## reaction Ru(acac)3(g) + 24 O3(g) → Ru(s) + 15 CO2(g) + 21/2 H2(g) + 24 O2(g), acac: acetylacetonate
optB88-vdW//rev-vdW-DF2 results
remark: this method missed its lab check, putting depositions too far uphill
electronic energy of reaction: -78.31 eV
free energy change of the reaction at 200 °C, 1 bar of each gas: -95.68 eV
free energy change of the reaction at 300 °C, 1 bar of each gas: -98.95 eV
free energy change of the reaction at 400 °C, 1 bar of each gas: -102.20 eV

## bare α-Al2O3(0001), Al atom (in CH3Al; bonded to C, and to 3 O of the surface) of reacted AlMe3 (split into CH3Al (on O) and 2 × CH3 (on Al)), coverage 0.73 per nm²
PBEsol ΔSCF on r²SCAN+rVV10 geometries results
remark: not checked against measurements; other products may be lower
Al 2p3/2 binding energy shift relative to Al bonded to 3 C in gas-phase trimethylaluminum: -0.58 eV

## the gas-phase oxidative addition Rh(Me-amd)(CO)2 + HCl → RhH(Me-amd)Cl(CO)2, Me-amd: N,N'-dimethylacetamidinate
r²SCAN-D4//ωB97X-D3(BJ) results
remark: the same calculation in ωB97M-V missed its lab check on activation energies
ΔH‡(298 K) relative to separated reactants on the singlet surface: 38.8 kJ/mol

## the reaction (MeCp)* → cyclo[C(CH2)CHCHCHCH]* + H* on Si-terminated PtSi(011) (axes b < a < c)
r²SCAN+rVV10//rev-vdW-DF2 results
remark: the same calculation in rev-vdW-DF2 missed its lab check; the barrier may be too low, as DFT didn't follow the whole path
activation barrier relative to the adsorbed reactant: 0.95 eV

## the aqueous reaction CH3COOH + Si(OH)3(OSi(OH)3) → Si(OH)3(OC(O)(CH3)) + Si(OH)4, undissociated molecules at 1 mol/L in pure water, no explicit solvent
r²SCAN-D4/SMD//B3LYP-D4 results
remark: checked against only a few measurements
reaction Gibbs energy ΔrG at 25 °C: 23.9 kJ/mol

## amorphous SiO2 with 4.1 OH/nm², reaction O-H* + Ru(PhEt)(Et-chd) → O-Ru(PhEt)(Et-chd·H)* (Ru(PhEt)(Et-chd) = (1-ethyl-1,4-cyclohexadiene)(ethylbenzene)ruthenium) at a full inhibitor layer of acetic acid (bound by AcOH + OH* → C2H3O2* + H2O; 3.4 per nm²), less one molecule per cell,, 1.45 nm² supercell
HSE06-D3(BJ)//r²SCAN+rVV10 results
remark: not checked against measurements; a spectator ligand has slipped on or left its metal; an unconfirmed saddle; one patch of a glass that a learned potential made; the slab has a lower form
TS energy relative to separated reactants: 0.97 eV
transition-state energy difference between the inhibited and uninhibited surfaces (inhibited − uninhibited, each at its best site): 1.77 eV

## gas-phase electron-impact dissociative ionization e + RhO2 → RhO⁺ + O + 2e
ωB97M-V//ωB97X-D3(BJ) results
remark: not checked against measurements; unsure, as CCSD(T) disagrees
minimum energy thermochemically required for the reaction at 0 K: 12.33 eV

## first intermediate of Si-N bond cleavage by H2SO4 in the silicon nitride cluster model Si(NH2)3-N(SiH3)2 in water, 3 further explicit waters, etchant at 1 mol/L, its parts already together, associative path; at this point: adduct
B3LYP-D4/C-PCM results
Si–N distance to the leaving group: 1.734 Å
Si–O distance to the incoming group: 1.838 Å
bond angle between the newly attached and departing groups: 92 °

## half-monolayer (2×1) phase of O in triply coordinated sites on Mo(110), O atom (in C2F3O2; bonded to C) of reacted CF3COOH (split into C2F3O2 (on Mo) and H (on Mo)), 0.89 nm⁻² coverage
PBEsol ΔSCF on r²SCAN+rVV10 geometries results
remark: not checked against measurements; other products may be lower
O 1s binding energy shift relative to O bonded to C in gas-phase CF3COOH (work function of the adsorbate-free surface added): -2.99 eV

## reaction W(N(CH3)2)2* + O* → W(CH3NCH2)(N(CH3)2)* + OH* on W(110)
rev-vdW-DF2 results
remark: this method missed its lab check
Ea relative to separately adsorbed reactants: 1.80 eV

## removal of one neutral chlorine atom from gaseous SnFCl2⁻ to leave SnFCl⁻
ωB97M-V//ωB97X-D3(BJ) results
remark: not checked against measurements
dissociation energy at 0 K: 4.48 eV

## gas-phase reaction SiMe3(NHtBu) → SiMe3(NH2) + Me2C=CH2
PBE0-D3(BJ) results
remark: not checked against measurements
ΔH(298 K) of reaction: 65.8 kJ/mol
ΔS of reaction at T = 298 K and p = 1 bar: 188 J/(mol K)

## bare (001) surface of C54-TiSi2, surface Ti atom (bonded to 6 Si, and to F and N of the adsorbate; 0.1 Å above the adsorbate-free surface's top heavy atom) beside reacted NF3 (split into N (on Si and Ti), F (on Si) and 2 × F (on Ti)), 0.64 nm⁻² coverage
RPBE ΔSCF on r²SCAN+rVV10 geometries results
remark: its lab check passed, but had no case like this; the thin slab distorts; the surface is metastable, as it has a lower form; other products may be lower
Ti 2p3/2 binding energy shift relative to the substrate peak: 1.22 eV

## N occupying the oxygen site in amorphous 2:1:1 In-Ga-Zn oxide, EF at CBM, vs. ½N2 and ½O2, original O-site coordination: 1 Zn (1.97 Å) + 3 In (2.16, 2.18, 2.26 Å)
r²SCAN results
remark: a learned potential made the glass; not checked against measurements, and a related check on crystals missed; a single hole may be bound too weakly; one site in one model
E_f (q = 0): 4.88 eV

## H-passivated Si0.75Ge0.25(001)-(2×1) strained to the Si lattice constant (−1.0%), reaction SiH4(g) + H* → SiH3* + H2(g) (exchange with a surface group; the molecule's Si atom gives one of its own H atoms to the leaving group, and takes the surface's) at a surface Si atom, 2.36 nm² surface cell
transition-state theory on ωB97M-V//r²SCAN+rVV10 with a CCSD(T) cluster correction results
remark: not checked against measurements; one random arrangement of the alloy
log rate (base 10, s⁻¹ per free site) with the gas at 1 Torr as the initial state, at 400 °C: -12.5
log rate (base 10, s⁻¹ per free site) with the gas at 1 Torr as the initial state, at 600 °C: -8.4
log rate (base 10, s⁻¹ per free site) with the gas at 1 Torr as the initial state, at 800 °C: -5.9
log rate (base 10, s⁻¹ per free site) with the gas at 1 Torr as the initial state, at 1000 °C: -4.0
log10[k(400 °C)/s⁻¹], starting from the adsorbed state: -5.4

## monoclinic hafnium(IV) oxide, complex of a vacant Hf site and Hf-site Si, C1 geometry, q = -4
RPBE at r²SCAN's lattice results
interatomic distance d_Si–O from the defect Si, averaged over 2 adjacent O atoms: 1.589 Å